[WC] Ru2NiAgAl6 in Amm2, neutral Ru vacancy (next to 9 Al, 1 Ni and 4 Ru), 30-atom cell, from the pure elements (remark: doubtful: it includes the strain energy of another functional's geometry): energy of formation = 2.07 eV
[GAM] CdZnGeO4 in Cm, neutral Ge vacancy (6-fold site), 28-atom cell, from the pure elements (remark: doubtful: it includes the strain energy of another functional's geometry): energy of formation = 9.61 eV